DFT results

formula & case & functional & remark & transition-state energy (relative to the separated reactants) [eV] & activation barrier (from the adsorbed state) [eV] & reaction energy (from the separated reactants to the adsorbed products) [eV] & reaction energy (from the separated reactants to the separated products) [eV] \\
\hline
amorphous SiO2 with 4.1 OH per nm² & reaction O-[C3H9Si]* + HfCl4 → O-HfCl3* + [C3H9Si]Cl at a full inhibitor layer of (dimethylamino)trimethylsilane (bound by SiMe3(NMe2) + H* → SiC3H9* + C2H7N; 2.8 per nm²), less one molecule per cell,, 1.45 nm² cell & ωB97M-V//r2SCAN+rVV10 & not checked against measurements; one patch of a glass that a learned potential made; the slab has a lower form & 0.38 & 1.42 & -0.96 & -0.30 \\